- monoclinic HfO2 [P21/c], Ba on Hf's site next to interstitial Cu, charge +1, spin 1, about C1 symmetry, nucleus: O with 1 Cu at 1.93 Å and 3 Hf at 2.11 to 2.22 Å, 1.93 Å from the atom with the most spin: PBEsol on HSE06 geometries isotropic ¹⁷O hyperfine coupling a -16.8 MHz, axial ¹⁷O hyperfine coupling b (A∥ = a + 2b) -9.48 MHz, quadrupole coupling eQVzz/h of ¹⁷O -3.61 MHz, net spin on the atom (in its Voronoi cell) 0.114 electrons
- monoclinic ZrO2, point defect Pd(Zr), charge +1, spin 1/2, about C1 symmetry, nucleus: O with 1 Pd at 1.97 Å and 3 Zr at 2.18 to 2.32 Å, 3.97 Å from the atom with the most spin: r2SCAN on HSE06 geometries (remark: a lower, rearranged state exists; in a test radical the isotropic part was over 25% off the all-electron value) isotropic ¹⁷O hyperfine coupling a 2.85 MHz, axial ¹⁷O hyperfine coupling b (A∥ = a + 2b) 3.38 MHz
- HfZrO4 [Pc], Cr on Hf's site, polar orthorhombic phase, Hf and Zr in alternate (001) planes, charge 0, spin 1, about C1 symmetry, nucleus: O with 1 Cr at 2.12 Å, 2 Zr at 2.14 to 2.34 Å and 1 Hf at 2.25 Å, 2.12 Å from the atom with the most spin: DD-PBE0 on HSE06 geometries isotropic ¹⁷O hyperfine coupling a 2.05 MHz, axial ¹⁷O hyperfine coupling b (A∥ = a + 2b) 1.46 MHz, quadrupole coupling eQVzz/h of ¹⁷O -1.79 MHz, net spin on the atom (in its Voronoi cell) 0.006 electrons
- rutile TiO2 [P42/mnm], Os on Ti's site, charge 0, spin 1, about D2h symmetry, nucleus: O with 3 Ti at 1.90 to 1.99 Å, 5.39 Å from the atom with the most spin, mean of 4 alike: hybrid DFT (HSE06) isotropic ¹⁷O hyperfine coupling a -0.32 MHz, axial ¹⁷O hyperfine coupling b (A∥ = a + 2b) -0.23 MHz, net spin on the atom (in its Voronoi cell) 0.003 electrons, net p spin on the atom (in its PAW sphere) 0.002 electrons